First-principles data

GGA-PBEsol predicts that cubic MnPt7 [Fm-3m] (remark: not the ground state) has a formation energy of -0.2 eV/atom.
vdW-DF2 predicts that rhombohedral MgYScHfO6 [R3] has a formation energy of -3.7 eV/atom.
GGA-PBEsol gives orthorhombic HgZn5Te6 [C222] a formation energy of -0.4 eV/atom.
HSE gives SrInSnH [P3m1] a formation energy of -0.4 eV/atom.
LAK predicts that tetragonal Hf2Ag [I4/mmm] has a formation energy of 0.0 eV/atom.
GGA-PBEsol gives orthorhombic In4AsP2Te [Cmmm] a formation energy of -0.1 eV/atom.
vdW-DF3-opt2 gives tetragonal LaIr2In2 [I4/mmm] a formation energy of -0.3 eV/atom.
GGA-PBEsol gives TaAu2 [I4/mmm] a formation energy of 0.0 eV/atom.
LDA gives trigonal TiNbSnC [P-3m1] a formation energy of -0.7 eV/atom.
BEEF-vdW gives MgCdSSe [P63mc] a formation energy of -1.0 eV/atom.
LDA predicts that monoclinic InSbV2O8 [P2] has a formation energy of -2.0 eV/atom.
HSE predicts that Ba4AsBiO [I4mm] has a formation energy of -1.6 eV/atom.
GGA-PBEsol predicts that tetragonal PtNi2Ga3 [P4/mmm] has a formation energy of -0.4 eV/atom.
LDA gives orthorhombic Sn3MgO4 [Amm2] (remark: doubtful: it includes the strain energy of another functional's geometry) a formation energy of -1.8 eV/atom.
r²SCAN+rVV10 predicts that tetragonal BeCu2GeSe4 [I-42m] has a formation energy of -0.4 eV/atom.
PET-MAD-S 1.6 (machine-learned potential) gives monoclinic Be2Zn2Te3Se [C2] a formation energy of -0.6 eV/atom.
rMS-RPBEl predicts that tetragonal Y3O4Br [P4/mmm] has a formation energy of -3.1 eV/atom.
MS2 predicts that monoclinic Au2GeSe3 [Cc] (remark: doubtful: it includes the strain energy of another functional's geometry) has a formation energy of 0.0 eV/atom.
r²SCAN gives tetragonal LuCuOTe [P4/nmm] a formation energy of -1.9 eV/atom.
MS-PBEl gives triclinic CaAgI5Br [P1] (remark: doubtful: it includes the strain energy of another functional's geometry) a formation energy of -0.7 eV/atom.
optB88-vdW gives triclinic Ba4SnGeSeS7 [P1] a formation energy of -1.6 eV/atom.
r²SCAN gives orthorhombic In4AlAs2P3 [Imm2] a formation energy of -0.4 eV/atom.
GGA-PBEsol gives rhombohedral CaZn2WO6 [R3] a formation energy of -2.1 eV/atom.
r²SCAN predicts that tetragonal BeCdSn2Bi4 [I-4] has a formation energy of 0.1 eV/atom.